Simulation summary

Crystal & Space group & System & Method & Remark & Result \\
\hline
gas-phase dissociative ionization e⁻ + GaH(OMe) → Ga(OMe) + H⁺ + 2 e⁻ & - & - & PBE0-D3(BJ)//ωB97X-D3(BJ) & not checked against measurements & minimum energy thermochemically required for the reaction at 0 K 14.68 eV \\
pristine NiSi(010) in the Pnma setting with b as the smallest lattice parameter & - & surface Ni atom (bonded to 6 Si; 2.0 Å below the surface's top heavy atom; one of 4 alike) & r2SCAN+rVV10 & the thin slab distorts; the surface is metastable, as it has a lower form & min. Ni-Si bond distance 2.22 Å; maximum Ni–Si bond length 2.58 Å \\
L12 Cu$_{3}$Au & - & single-crystalline, (111) top surface, in-plane current with I ⟂ [10$\bar{1}$], specularity parameter p = 0 at all surfaces & r2SCAN + a Boltzmann size-effect model & not checked against measurements; its bulk resistivity comes from a calculation that missed its lab check & resistivity at 295 K for a film thickness of 5 nm 12.5 μΩ cm; resistivity at 295 K for a film thickness of 10 nm 7.86 μΩ cm; resistivity at 295 K for a film thickness of 20 nm 5.50 μΩ cm \\
Ge(OH)$_{3}$-NHGe(OH)$_{3}$ + HF reaction in water (Ge–N cleavage, cluster model of an oxidized Ge nitride surface) & - & plus 3 explicit H2O, etchant conc. 1 M, proceeding associatively & r2SCAN-D4/SMD//B3LYP-D4 & this method missed its lab check & maximum Gibbs energy rise from the reactants or any minimum to a later transition state at 25 °C 21.7 kJ/mol; base-10 logarithm of the per-bond Eyring rate in s⁻¹ at 25 °C and an etchant concentration of 1 mol L⁻¹ 9.0 \\
As1 Ga1 & - & defect pair of a Cu substitutional on Ga and a H interstitial defect (Cu$_\text{Ga}$–H$_\text{i}$), lowest-energy configuration for each charge state & DD-r2SCAN & - & elastic dipole P at charge -1, Fermi level at the valence band maximum, with P$_{ij}$ = P δ$_{ij}$ (positive for expansion of the host) 2.3 eV \\
HfCp2Me2 adsorbed on bare α-MoO3(010) & - & molecular adsorption, coverage 0.77 nm⁻² & r2SCAN+rVV10 & partly dissociated, with a bond stretched by over 18%; the gap nearly closes, so it's sensitive to the cell and method; at best metastable, as a reacted form is lower in r2SCAN+rVV10 & total Bader charge summed over the adsorbate atoms, net of nuclear charge 1.43 e; vacuum-level change caused by the adsorbate -1.76 eV; absolute value of the Hirshfeld magnetic moment on the adsorbate 0.01 μ_B \\
zinc-blende SiGe & F$\bar{4}$3m, no. 216 & defect pair of a Ga substitutional on Si and a Si monovacancy (Ga$_\text{Si}$–V$_\text{Si}$), ordered alloy, total magnetic moment 1 μB for q = -2 and 0 μB for q = -3 & DFT-HSE06 & the same atoms are lower as another defect; the pair isn't bound at some charges; such energies were too low in their lab check & vertical electron photoionization energy of the defect in charge state -3 0.21 eV; vertical emission energy for radiative capture of a hole by the defect in charge state -3 0.89 eV \\
amorphous InGaZnO4 (cooled at 270 K/ps) & - & O atom (bonded to 2 In and 1 Zn; 3.97 Å from the defect) at an O vacancy (charge +2; the missing O was bonded to 2 In and 1 Zn; nearest metals Zn at 2.0 Å, In at 2.0 Å, In at 2.6 Å, Ga at 3.1 Å and Ga at 3.2 Å) & HSE06 on r2SCAN geometries & such values missed their lab check; a learned potential made the glass & ¹⁷O QCC (C_Q) 3.49 MHz \\
Pt(CH$_{3}$)(CO) dissociation into Pt(CH$_{3}$) and CO on the Si-terminated (011) surface of PtSi (lattice axes b < a < c) & - & - & harmonic transition-state theory on r2SCAN+rVV10//rev-vdW-DF2 & the same calculation in rev-vdW-DF2 missed its lab check on barriers; a pose with a barely broken bond is lower & log10(k$_{f}$/s⁻¹) at 200 °C 0.7; log10(k$_{f}$/s⁻¹) at 300 °C 2.8; log10(k$_{f}$/s⁻¹) at 400 °C 4.2 \\
CH$_{2}$ adsorbed on the Al/Ni termination of NiAl(110) & - & - & rev-vdW-DF2 & - & q$_{Bader}$(ads) -0.95 e; Δφ on adsorption at 0.94 nm² per adsorbate -0.18 eV; maximum harmonic vibrational wavenumber of the adsorbate 2980 cm⁻¹ \\
gaseous CrOCl4 & - & name: tetrachlorooxochromium & B2GP-PLYP-D3(BJ)//ωB97X-D3(BJ) & not checked against measurements; the double hybrid and the other functionals disagree & vertical ionization potential 8.55 eV \\
the gas-phase dissociative electron attachment e⁻ + WClBr → WCl + Br⁻ & - & - & CCSD(T)//ωB97X-D3(BJ) & not checked against measurements; a ground state's spin is unsure & minimum energy thermochemically required for the reaction at 0 K 0.60 eV \\
cubic Mo & Im$\bar{3}$m, no. 229 & carbon atoms inserted at random interstitial positions, defect-to-lattice-site ratio 12.0:100 & DFT-PBEsol & - & density of states at the Fermi level 0.69 states/(eV atom) \\
rutile cell of 8 TiO$_{2}$ formula units with 2 Ti replaced with Al and 1 O atom removed & - & most stable configuration found, (001)-oriented film, +1% in-plane biaxial strain, Cm symmetry, axes of the ideal rutile cell, a ≤ b & DFT-PBEsol & the same calculation in r2SCAN+rVV10 missed its lab check; r2SCAN+rVV10 missed a lab check of how strain shifts anatase's soft mode; undoped rutile TiO2 comes out much too soft & soft-mode frequency ω$_{s}$ in the a direction 251 cm⁻¹; soft-mode frequency along the b axis 251 cm⁻¹; soft phonon frequency for polarization along c 129 cm⁻¹; fraction of the a-axis ionic permittivity due to the soft mode 0.17; relative contribution of the soft mode to the lattice dielectric constant along b 0.17; soft-mode share of the c-axis lattice permittivity 0.54 \\
gaseous GeCl3(Me-amd) & - & Me-amd: N,N'-dimethylacetamidinato & PBE0-D3(BJ) & - & permanent dipole moment 7.22 D; energy of the highest-lying occupied molecular orbital -7.09 eV; calculated HOMO-LUMO energy gap 5.84 eV; zero-point vibrational energy 357.9 kJ/mol; standard absolute molar entropy, 298 K 503 J/(mol K); strongest IR band position (harmonic) 1539 cm⁻¹ \\
O-adsorbed W(110) (θ = 7.1 O/nm², initially adsorbate-free surface) & - & cell area 0.85 nm² & r2SCAN+rVV10 & - & broken backbonds per supercell 0.0 \\
process e⁻ + RuBr$_{2}$(CO) → RuBr$_{2}$⁻ + CO (DEA, gas phase) & - & - & CCSD(T)//ωB97X-D3(BJ) & not checked against measurements & minimum energy thermochemically required for the reaction at 0 K -1.49 eV \\
the gas-phase dissociative electron attachment e⁻ + IrMeF2 → IrMeF + F⁻ & - & - & CCSD(T)//ωB97X-D3(BJ) & not checked against measurements; a ground state's spin is unsure & minimum energy thermochemically required for the reaction at 0 K 1.17 eV \\
non-crystalline Si$_{3}$N$_{4}$ with 4.3 NH$_{2}$ and 4.3 NH groups per square nanometre and MoF$_{5}$ grafted onto N by reaction of MoF$_{6}$ with a surface N-H group (HF released) & - & H2 adsorbed, supercell area of 1.16 nm² & r2SCAN+rVV10 & not checked against measurements; one patch of a glass that a learned potential made; the precursor's own reaction is doubtful; the slab has a lower form & energy of molecular adsorption, with negative values meaning bound -0.08 eV \\
cubic Ga1 P1 & F$\bar{4}$3m, no. 216 & (111) CTB, rotation-type twin, equibiaxial in-plane tensile strain of 2%, twin-to-twin separation 34 Å & HSE06 on r2SCAN geometries & not checked against measurements; a shift away from the gap comes only from the repetition & calculated band gap reduction 0.056 eV; VBM shift relative to the perfect crystal -0.005 eV; conduction band minimum relative to that of the pristine bulk -0.062 eV \\
the gas-phase dissociative electron attachment e⁻ + FeMe → Fe⁻ + CH3 & - & - & CCSD(T)//ωB97X-D3(BJ) & not checked against measurements; spin-contaminated & minimum energy thermochemically required for the reaction at 0 K 1.77 eV \\
short-circuited Mo(110)/Pca2_1-Hf$_{0.5}$Zr$_{0.5}$O$_{2}$(001)/Mo(110) heterostructure & - & 8 cation planes thick, ordered alloy, bcc Mo strained to fit the film, abrupt single-domain model, polarization counted from cubic fluorite, with 1/6 O removed for each outermost cation at its top interface, polarized away from the top interface, at the interface that the polarization points toward & r2SCAN+rVV10 & not checked against measurements; the film reconstructed here & areal density of contacts between zirconium in the film and molybdenum in the electrode 15.1 per nm²; shortest distance from a film zirconium atom to an electrode molybdenum atom 2.80 Å; mean contact distance between the film's zirconium and the electrode's molybdenum atoms 3.25 Å \\
gas-phase dissociative ionization e⁻ + ScEtCl2 → ScCl2⁺ + C2H5 + 2 e⁻ & - & - & ωB97M-V//ωB97X-D3(BJ) & not checked against measurements & minimum energy thermochemically required for the reaction at 0 K 10.02 eV \\
isolated neutral Ca–Cd diatomic system & - & zero of energy at infinitely separated atoms, lowest electronic state obtained & scalar-relativistic MP2 & not checked against measurements & pair interaction energy at an interatomic distance of 0.7 Å 568.8 eV; pair interaction energy at an interatomic distance of 0.8 Å 340.2 eV; pair interaction energy at an interatomic distance of 0.9 Å 213.8 eV; pair interaction energy at an interatomic distance of 1 Å 140.0 eV; pair interaction energy at an interatomic distance of 1.1 Å 94.18 eV; pair interaction energy at an interatomic distance of 1.2 Å 64.43 eV \\
the gas-phase ion-pair formation e⁻ + Ge(OH)3 → Ge(OH)2⁺ + OH⁻ + e⁻ & - & - & PBE0-D3(BJ)//ωB97X-D3(BJ) & not checked against measurements & minimum energy thermochemically required for the reaction at 0 K 10.08 eV \\
amorphous form of Ga$_{2}$O$_{3}$ & - & O atom (bonded to 3 Ga at 1.84 to 1.91 Å) (the higher in coupling of 2 such), pristine structure from quench run 1 & LAK on r2SCAN geometries & such values missed their lab check; a learned potential made the glass & ¹⁷O QCC (C_Q) 5.13 MHz \\
reaction BH$_{2}$I(g) → BH$_{2}$(g) + I(g) & - & - & r2SCAN-D4//ωB97X-D3(BJ) & not checked against measurements & ΔE$_{diss}$(0 K) 3.63 eV \\
CCC_ad → C2_ad + C$_{ad}$ step on the Ru/Si-terminated RuSi(110) slab (CsCl-type lattice) & - & - & optB88-vdW//rev-vdW-DF2 & the same calculation in rev-vdW-DF2 missed its lab check; the barrier may be too low, as DFT didn't follow the whole path & barrier height from the adsorbed reactant to the transition state 1.77 eV \\
non-crystalline In-Zn oxide of metal composition In:Zn = 1:2 & - & Zn atom (bonded to 4 O at 1.92 to 2.05 Å), pristine structure from quench run 2 & HSE06 on r2SCAN geometries & such values missed their lab check; a learned potential made the glass & ⁶⁷Zn quadrupole coupling C_Q (eQV_zz/h) 29.2 MHz \\
Cu_2 on clean RuAl(110) & - & lowest total energy among the structures sampled, no cluster-surface reaction & RPBE & the same calculation in r2SCAN+rVV10 missed its lab check & average adatom–adatom binding energy per atom of the cluster, isolated-adatom reference (positive = attractive) 0.12 eV; E_(N−1) + E$_{1}$ − E$_{N}$ (adsorbed clusters and isolated adatom) 0.24 eV; E$_{f}$/atom, referenced to the bulk metal 0.24 eV; average energy per atom needed to remove all atoms of the cluster from the surface to vacuum as free atoms 2.80 eV \\
gas-phase reaction Ti(OH)4 → Ti(OH)3 + OH & - & - & PBE0-D3(BJ) & - & Ti-O bond length to the leaving ligand in the reactant 1.802 Å; total bond order to the leaving ligand (Wiberg-Mayer analysis) 0.99; relaxed stretching force constant of the bond being broken 358 N/m; QTAIM charge of the leaving ligand in the reactant -0.59 e; electronic dissociation energy with fragments kept at their geometries in the reactant 484 kJ/mol \\
isolated neutral Rb–Y diatomic system & - & zero of energy at infinitely separated atoms, lowest electronic state obtained & scalar-relativistic CCSD(T) & not checked against measurements & pair interaction energy at an interatomic distance of 1.6 Å 25.00 eV; pair interaction energy at an interatomic distance of 1.8 Å 13.13 eV; pair interaction energy at an interatomic distance of 2 Å 6.912 eV; pair interaction energy at an interatomic distance of 2.2 Å 3.694 eV; pair interaction energy at an interatomic distance of 2.4 Å 2.040 eV; pair interaction energy at an interatomic distance of 2.6 Å 1.150 eV \\